the decomposition of surface-bound CH<sub>2</sub>CHC to surface-bound CHCHC and hydrogen adatom on Rh(211) was studied in rev-vdW-DF2, where its C-H distance in the transition state (breaking bond) equals 1.57 Å, its magnitude of the transition state's imaginary frequency (rigid slab) equals 807 cm-1, its net Bader charge on the adsorbate in the transition state equals -0.45 e and its zero-point correction to the forward barrier equals -0.12 eV.
loss of one H atom from adsorbed CH<sub>3</sub>CCH<sub>2</sub> to the surface, forming CH<sub>2</sub>CCH<sub>2</sub>* and H*, on Al-terminated CuAl<sub>2</sub>(001) (θ phase) was studied in rev-vdW-DF2, where its C-H distance in the transition state (breaking bond) equals 1.70 Å, its magnitude of the transition state's imaginary frequency (rigid slab) equals 857 cm-1, its net Bader charge on the adsorbate in the transition state equals -2.19 e and its zero-point correction to the forward barrier equals -0.15 eV.
Within rev-vdW-DF2, H loss from cyclo[CH<sub>2</sub>CH<sub>2</sub>CH<sub>2</sub>CH<sub>2</sub>CH<sub>2</sub>]* to the surface, giving cyclo[CH<sub>2</sub>CH<sub>2</sub>CH<sub>2</sub>CH<sub>2</sub>CH]* + H*, on Co/Si-terminated CoSi(100) is found to have a C-H distance in the transition state (breaking bond) of 1.71 Å, a magnitude of the transition state's imaginary frequency (rigid slab) of 555 cm-1, a net Bader charge on the adsorbate in the transition state of -0.26 e and a zero-point correction to the forward barrier of -0.10 eV.
Within rev-vdW-DF2, the reaction Ni(dmap)* → Ni(CH3N(CH3)CHCH(CH3)O)* + H* on Si-terminated NiSi2(111) (dmap: 1-dimethylamino-2-propoxide) (remark: the barrier may be too low, as DFT didn't follow the whole path) is found to have a C-H distance in the transition state (breaking bond) of 1.53 Å, a magnitude of the transition state's imaginary frequency (rigid slab) of 843 cm-1, a net Bader charge on the adsorbate in the transition state of -0.60 e and a zero-point correction to the forward barrier of -0.18 eV.
the reaction Ru(C2H5)Cp(CO)2* → Ru(C2H4)Cp(CO)2* + H* on Ru(0001) precovered with 1.9 (Cp) per nm² (surface cell area 1.59 nm²) was studied in rev-vdW-DF2, where its C-H distance in the transition state (breaking bond) equals 1.55 Å, its magnitude of the transition state's imaginary frequency (rigid slab) equals 851 cm-1, its net Bader charge on the adsorbate in the transition state equals -1.10 e and its zero-point correction to the forward barrier equals -0.17 eV.
the reaction Mo(CH2CHCH2)Cp(CO)2* → Mo(cyclo[CCHCHCHCH])(CH2CHCH2)(CO)2* + H* on Mo(110) precovered with 1.7 (Cp) per nm² (surface cell area 1.75 nm²) was studied in rev-vdW-DF2, where its C-H distance in the transition state (breaking bond) equals 1.45 Å, its magnitude of the transition state's imaginary frequency (rigid slab) equals 888 cm-1, its net Bader charge on the adsorbate in the transition state equals -3.28 e and its zero-point correction to the forward barrier equals -0.18 eV.
Within rev-vdW-DF2, the reaction cyclo[CH2CH2CHCHCH]* → CpH* + H* on N-terminated ε-TaN(10-11) (remark: the barrier may be too low, as DFT didn't follow the whole path) is found to have a C-H distance in the transition state (breaking bond) of 1.60 Å, a magnitude of the transition state's imaginary frequency (rigid slab) of 561 cm-1, a net Bader charge on the adsorbate in the transition state of -0.54 e and a zero-point correction to the forward barrier of -0.10 eV.
the reaction cyclo[CCHCH(O)CHCH]* + O* → cyclo[CCCH(O)CHCH]* + OH* on Ir(211) was studied in rev-vdW-DF2, where its C-H distance in the transition state (breaking bond) equals 1.47 Å, its H-O distance in the transition state (forming bond) equals 1.26 Å, its magnitude of the transition state's imaginary frequency (rigid slab) equals 1696 cm-1, its net Bader charge on the adsorbate in the transition state equals -1.39 e and its zero-point correction to the forward barrier equals -0.16 eV.
Within rev-vdW-DF2, the reaction CH2CNCH* → CHCNCH* + H* on Al/Ir-terminated IrAl(110) is found to have a C-H distance in the transition state (breaking bond) of 1.52 Å, a magnitude of the transition state's imaginary frequency (rigid slab) of 887 cm-1, a net Bader charge on the adsorbate in the transition state of -1.04 e and a zero-point correction to the forward barrier of -0.13 eV.
the reaction cyclo[C(CHCH3)CHCHCHCH]* → cyclo[C(CCH3)CHCHCHCH]* + H* on Si-terminated CoSi2(111) was studied in rev-vdW-DF2, where its C-H distance in the transition state (breaking bond) equals 1.73 Å, its magnitude of the transition state's imaginary frequency (rigid slab) equals 576 cm-1, its net Bader charge on the adsorbate in the transition state equals -1.39 e and its zero-point correction to the forward barrier equals -0.16 eV.
Within rev-vdW-DF2, H loss from cyclo[C(CCH<sub>3</sub>)CCHCHCH]* to the surface, giving cyclo[C(CCH<sub>2</sub>)CCHCHCH]* + H*, on Ni/Si-terminated NiSi(111) is found to have a C-H distance in the transition state (breaking bond) of 1.57 Å, a magnitude of the transition state's imaginary frequency (rigid slab) of 1097 cm-1, a net Bader charge on the adsorbate in the transition state of -2.27 e and a zero-point correction to the forward barrier of -0.16 eV.
Within rev-vdW-DF2, the reaction CH3CH2CH3* → CH3CH2CH2* + H* on W(110) is found to have a C-H distance in the transition state (breaking bond) of 1.55 Å, a magnitude of the transition state's imaginary frequency (rigid slab) of 1002 cm-1, a net Bader charge on the adsorbate in the transition state of -0.37 e and a zero-point correction to the forward barrier of -0.16 eV.
Within rev-vdW-DF2, the reaction N(CH3)2* → CH3NCH2* + H* on Si-terminated HfSi(210) (axes b < c < a) is found to have a C-H distance in the transition state (breaking bond) of 1.74 Å, a magnitude of the transition state's imaginary frequency (rigid slab) of 625 cm-1, a net Bader charge on the adsorbate in the transition state of -0.72 e and a zero-point correction to the forward barrier of -0.17 eV.
Within rev-vdW-DF2, CH<sub>3</sub>O* → HCHO* + H* on the Si-terminated tetragonal MoSi<sub>2</sub>(112) surface is found to have a C-H distance in the transition state (breaking bond) of 2.00 Å, a magnitude of the transition state's imaginary frequency (rigid slab) of 561 cm-1, a net Bader charge on the adsorbate in the transition state of -0.92 e and a zero-point correction to the forward barrier of -0.19 eV.
CH<sub>2</sub>C(ads) → CHC(ads) + H(ads) on Al-terminated γ-TiAl(110) was studied in rev-vdW-DF2, where its C-H distance in the transition state (breaking bond) equals 1.27 Å, its magnitude of the transition state's imaginary frequency (rigid slab) equals 120 cm-1, its net Bader charge on the adsorbate in the transition state equals -2.46 e and its zero-point correction to the forward barrier equals -0.10 eV.
the decomposition of surface-bound CH<sub>3</sub>NC to surface-bound CH<sub>2</sub>NC and hydrogen adatom on Cu(111) was studied in rev-vdW-DF2, where its C-H distance in the transition state (breaking bond) equals 1.96 Å, its magnitude of the transition state's imaginary frequency (rigid slab) equals 565 cm-1, its net Bader charge on the adsorbate in the transition state equals -0.53 e and its zero-point correction to the forward barrier equals -0.21 eV.